First-principles data

- Ga7BN8(001) surface [Cm], outermost layer GaBN2, subsurface Ga2N2, from the bulk band edges: r2SCAN meta-GGA electron affinity 3.62 eV
- lithium metaarsenate(110) surface [C2/c], outermost layer O, subsurface Li, from the bulk band edges: r2SCAN meta-GGA electron affinity 4.48 eV